Relaxed structures from a DFT study of Ru at the Σ11 (332)[1-10] symmetric tilt grain boundary in fcc Cu

They can include metastable forms and reference structures, such as a clean host or a free molecule. Learned potentials proposed many of the starting structures, and made any amorphous part.

A bicrystal and its third vector (Cu247Ru), relaxed in r2SCAN:
248
Lattice="10.1135 0 0 5.0567 11.8591 0.0033 -0.0001 0.0067 24.1363" pbc="T T T"
Cu 1.263 0.137 0.598
Cu 3.791 0.14 0.597
Cu 6.319 0.142 0.597
Cu 8.848 0.14 0.597
Cu 2.527 2.311 0.652
Cu 5.055 2.311 0.654
Cu 7.584 2.311 0.654
Cu 10.112 2.311 0.652
Cu 3.79 4.415 1.072
Cu 6.32 4.414 1.068
Cu 8.849 4.415 1.072
Cu 11.376 4.413 1.074
Cu 5.056 6.717 1.41
Cu 7.583 6.717 1.41
Cu 10.112 6.718 1.409
Cu 12.641 6.718 1.409
Cu 6.32 8.96 1.491
Cu 8.848 8.961 1.489
Cu 11.376 8.96 1.493
Cu 13.905 8.961 1.489
Cu 5.056 10.942 2.372
Cu 7.584 10.942 2.372
Cu 10.112 10.943 2.371
Cu 12.641 10.943 2.371
Cu 1.263 1.304 2.702
Cu 3.791 1.304 2.704
Cu 6.32 1.305 2.705
Cu 8.848 1.304 2.704
Cu 2.528 3.449 2.992
Cu 10.111 3.449 2.992
Cu 5.056 3.451 2.99
Cu 7.583 3.451 2.99
Cu 3.791 5.654 3.298
Cu 6.32 5.652 3.296
Cu 8.849 5.654 3.298
Cu 11.376 5.653 3.294
Cu 5.056 7.885 3.576
Cu 7.583 7.885 3.576
Cu 10.112 7.885 3.576
Cu 12.641 7.885 3.576
Cu 6.32 9.935 4.198
Cu 8.849 9.934 4.194
Cu 11.376 9.935 4.194
Cu 13.904 9.934 4.194
Cu 2.528 0.225 4.623
Cu 5.055 0.225 4.624
Cu 7.584 0.225 4.624
Cu 10.111 0.225 4.623
Cu 1.263 2.403 4.924
Cu 3.794 2.404 4.927
Cu 6.32 2.406 4.927
Cu 8.845 2.404 4.927
Cu 2.527 4.589 5.211
Cu 5.055 4.593 5.214
Cu 7.584 4.593 5.214
Cu 10.113 4.589 5.21
Cu 3.79 6.785 5.522
Cu 6.32 6.785 5.521
Cu 8.849 6.785 5.522
Cu 11.376 6.784 5.523
Cu 5.053 8.893 6.033
Cu 7.586 8.893 6.033
Cu 10.114 8.892 6.034
Cu 12.639 8.892 6.034
Cu 6.32 11 6.546
Cu 8.85 10.998 6.549
Cu 11.376 10.999 6.547
Cu 13.902 10.998 6.549
Cu 2.528 1.334 6.849
Cu 10.112 1.334 6.849
Cu 5.058 1.331 6.855
Cu 7.582 1.331 6.855
Cu 3.794 3.518 7.137
Cu 6.32 3.523 7.14
Cu 8.846 3.518 7.137
Cu 11.377 3.518 7.136
Cu 2.528 5.693 7.436
Cu 5.055 5.702 7.444
Cu 7.584 5.702 7.444
Cu 10.111 5.693 7.436
Cu 3.793 7.853 7.868
Cu 6.32 7.856 7.871
Cu 8.846 7.853 7.868
Cu 11.376 7.852 7.882
Cu 5.055 9.906 8.493
Cu 7.584 9.906 8.493
Cu 10.114 9.903 8.503
Cu 12.639 9.903 8.503
Cu 1.263 0.281 8.767
Cu 3.789 0.28 8.768
Cu 6.32 0.277 8.776
Cu 8.851 0.28 8.768
Cu 2.527 2.481 9.072
Cu 5.059 2.475 9.075
Cu 7.581 2.475 9.075
Cu 10.113 2.481 9.072
Cu 3.799 4.614 9.362
Cu 6.32 4.626 9.366
Cu 8.841 4.614 9.362
Cu 11.377 4.619 9.364
Cu 5.06 6.847 9.694
Cu 7.58 6.847 9.694
Cu 10.091 6.807 9.677
Cu 12.662 6.807 9.677
Cu 3.813 8.827 10.581
Cu 6.32 8.833 10.578
Cu 8.826 8.827 10.581
Ru 11.376 8.779 10.607
Cu 5.058 11.08 10.659
Cu 7.581 11.08 10.659
Cu 10.103 11.081 10.662
Cu 12.65 11.081 10.662
Cu 1.263 1.526 10.993
Cu 3.79 1.524 10.991
Cu 6.32 1.525 11
Cu 8.85 1.524 10.992
Cu 2.524 3.633 11.414
Cu 5.054 3.624 11.418
Cu 7.586 3.624 11.418
Cu 10.116 3.633 11.414
Cu 3.799 5.793 11.47
Cu 6.32 5.792 11.473
Cu 8.84 5.793 11.47
Cu 11.376 5.825 11.464
Cu 5.058 9.565 12.722
Cu 7.581 9.565 12.722
Cu 10.102 9.57 12.74
Cu 12.65 9.57 12.74
Cu 6.319 11.739 12.668
Cu 8.843 11.739 12.667
Cu 11.376 11.728 12.666
Cu 13.909 11.739 12.667
Cu 3.789 7.459 13.132
Cu 6.319 7.457 13.134
Cu 8.849 7.459 13.132
Cu 11.376 7.477 13.132
Cu 2.523 5.159 13.473
Cu 5.053 5.156 13.479
Cu 7.586 5.156 13.479
Cu 10.116 5.159 13.473
Cu 1.263 2.913 13.553
Cu 3.789 2.913 13.559
Cu 6.319 2.912 13.556
Cu 8.85 2.913 13.559
Cu 2.526 0.934 14.444
Cu 5.057 0.932 14.439
Cu 7.582 0.932 14.439
Cu 10.113 0.934 14.444
Cu 6.319 10.571 14.772
Cu 8.846 10.573 14.776
Cu 11.376 10.575 14.783
Cu 13.905 10.573 14.776
Cu 5.054 8.424 15.054
Cu 7.585 8.424 15.054
Cu 10.11 8.425 15.065
Cu 12.642 8.425 15.065
Cu 3.789 6.223 15.361
Cu 6.319 6.222 15.366
Cu 8.85 6.223 15.361
Cu 11.376 6.227 15.361
Cu 2.526 3.989 15.641
Cu 5.056 3.987 15.643
Cu 7.583 3.987 15.643
Cu 10.113 3.989 15.641
Cu 1.263 1.939 16.267
Cu 3.792 1.939 16.265
Cu 6.319 1.936 16.268
Cu 8.846 1.939 16.265
Cu 5.057 11.649 16.696
Cu 7.582 11.649 16.696
Cu 10.11 11.649 16.698
Cu 12.642 11.649 16.697
Cu 6.319 9.468 16.991
Cu 8.846 9.469 16.998
Cu 11.376 9.469 17
Cu 13.906 9.469 16.998
Cu 5.055 7.284 17.281
Cu 7.584 7.284 17.281
Cu 10.112 7.283 17.284
Cu 12.64 7.283 17.284
Cu 3.79 5.091 17.586
Cu 6.319 5.09 17.59
Cu 8.848 5.091 17.586
Cu 11.376 5.091 17.589
Cu 2.527 2.982 18.101
Cu 5.056 2.982 18.103
Cu 7.583 2.982 18.103
Cu 10.111 2.982 18.101
Cu 1.263 0.876 18.619
Cu 3.79 0.875 18.618
Cu 6.319 0.874 18.618
Cu 8.849 0.875 18.618
Cu 5.057 10.539 18.921
Cu 7.582 10.54 18.921
Cu 10.111 10.539 18.924
Cu 12.641 10.539 18.923
Cu 3.791 8.354 19.208
Cu 6.319 8.354 19.207
Cu 8.848 8.354 19.208
Cu 11.376 8.353 19.211
Cu 5.055 6.175 19.51
Cu 7.583 6.175 19.51
Cu 10.111 6.174 19.512
Cu 12.641 6.174 19.512
Cu 3.791 4.026 19.937
Cu 6.319 4.026 19.939
Cu 8.848 4.026 19.937
Cu 11.376 4.026 19.938
Cu 2.527 1.977 20.565
Cu 5.055 1.976 20.562
Cu 7.584 1.976 20.562
Cu 10.112 1.978 20.565
Cu 6.319 11.601 20.839
Cu 8.847 11.601 20.84
Cu 11.376 11.6 20.84
Cu 13.905 11.601 20.84
Cu 5.055 9.397 21.144
Cu 7.584 9.397 21.144
Cu 10.112 9.396 21.146
Cu 12.64 9.396 21.146
Cu 11.376 7.25 21.433
Cu 3.791 7.251 21.432
Cu 6.319 7.252 21.432
Cu 8.847 7.251 21.432
Cu 2.527 5.03 21.764
Cu 5.055 5.03 21.763
Cu 7.583 5.03 21.763
Cu 10.112 5.03 21.763
Cu 6.319 3.048 22.649
Cu 2.525 0.804 22.728
Cu 5.055 0.804 22.727
Cu 7.584 0.804 22.727
Cu 10.114 0.804 22.728
Cu 3.791 3.05 22.65
Cu 8.848 3.05 22.65
Cu 11.376 3.052 22.65
Cu 6.319 10.357 23.063
Cu 8.847 10.358 23.065
Cu 11.376 10.357 23.067
Cu 13.905 10.358 23.065
Cu 3.792 6.084 23.538
Cu 6.319 6.085 23.537
Cu 8.847 6.084 23.538
Cu 11.376 6.081 23.54
Cu 5.055 8.255 23.485
Cu 7.583 8.255 23.485
Cu 10.112 8.254 23.484
Cu 12.64 8.254 23.484

A bicrystal and its third vector (Cu61Ru), relaxed in r2SCAN:
62
Lattice="2.5284 0 0.0001 0 11.8591 0.018 0.0008 0.0365 24.1653" pbc="T T T"
Cu 1.265 0.141 0.597
Cu 0.001 2.312 0.657
Cu 1.266 4.418 1.079
Cu 0 6.716 1.405
Cu 1.265 8.96 1.488
Cu 0.001 10.941 2.369
Cu 1.265 1.299 2.705
Cu 0.001 3.443 2.991
Cu 1.265 5.654 3.296
Cu 0 7.883 3.569
Cu 1.264 9.932 4.189
Cu 0 0.216 4.625
Cu 1.264 2.395 4.926
Cu 0 4.584 5.204
Cu 1.264 6.784 5.519
Cu 0 8.893 6.023
Cu 1.264 10.991 6.558
Cu 0 1.322 6.851
Cu 1.264 3.508 7.131
Cu 0 5.682 7.424
Cu 1.264 7.86 7.858
Cu 0 9.913 8.52
Cu 1.265 0.289 8.774
Cu 2.528 2.475 9.07
Cu 1.264 4.599 9.37
Cu 0 6.775 9.642
Ru 1.265 8.79 10.636
Cu 0.001 11.132 10.691
Cu 1.264 1.564 10.998
Cu 0 3.675 11.429
Cu 1.265 5.856 11.477
Cu 1.266 11.806 12.702
Cu 0.002 9.635 12.799
Cu 1.266 7.508 13.162
Cu 0.001 5.203 13.49
Cu 1.265 2.959 13.573
Cu 0.001 0.992 14.482
Cu 1.266 10.639 14.821
Cu 0.002 8.481 15.098
Cu 1.266 6.278 15.378
Cu 0.001 4.039 15.662
Cu 1.266 1.996 16.303
Cu 0.002 11.712 16.742
Cu 1.266 9.527 17.033
Cu 0.002 7.335 17.31
Cu 1.266 5.143 17.604
Cu 0.001 3.039 18.133
Cu 1.266 0.936 18.662
Cu 0.001 10.597 18.958
Cu 1.266 8.408 19.237
Cu 0.002 6.228 19.533
Cu 1.266 4.084 19.963
Cu 0.002 2.039 20.602
Cu 1.266 11.657 20.875
Cu 0.001 9.45 21.175
Cu 1.266 7.304 21.456
Cu 0.002 5.086 21.788
Cu 1.266 3.113 22.684
Cu 0.002 0.864 22.759
Cu 1.265 10.416 23.094
Cu 0.001 8.309 23.508
Cu 1.265 6.136 23.564
